Computed values

Task: estimate the DFT-r2SCAN result for Zn8Se5Te3 (P3m1, trigonal).
Answer: average electron effective mass 0.13 m0

Q: What does DFT-r2SCAN give for NaGeAs (P6_3mc, hexagonal)?
A: The average electron effective mass is 0.25 m0.

Q: What does r2SCAN+D3(BJ) give for HfZrGe2O8 (I-4m2, tetragonal)?
A: The average electron effective mass is 0.54 m0.

Task: estimate the DFT (LDA) result for CsHg2GaSe4 (I222, orthorhombic).
Answer: average electron effective mass 0.21 m0

Q: What does DFT-r2SCAN give for Pb2AlTaO6 (Fm-3m, cubic)?
A: The average electron effective mass is 0.28 m0.

Q: What does r2SCAN+D3(BJ) give for In2Br4ICl (Cm, monoclinic) (remark: doubtful)?
A: The average electron effective mass is 0.99 m0.

Q: What does DFT-r2SCAN give for Cd2HgZnSe4 (Cm)?
A: The average electron effective mass is 0.07 m0.

Task: estimate the AM05 result for lithium aluminum telluride (P-3m1, trigonal).
Answer: average electron effective mass 0.26 m0

Q: What does BLYP give for Mg4S3O5 (R3, rhombohedral) (remark: doubtful)?
A: The average electron effective mass is 1.53 m0.

Q: What does SG4 give for CdHg2BeTe4 (I-4, tetragonal)?
A: The average electron effective mass is 0.05 m0.

Task: estimate the DFT-PBEsol result for Pb3HgSe3Te (R3m, rhombohedral) (remark: doubtful).
Answer: average electron effective mass 0.17 m0

Q: What does DFT (LDA) give for Hg2SeS (P1, triclinic)?
A: The average electron effective mass is 1.00 m0.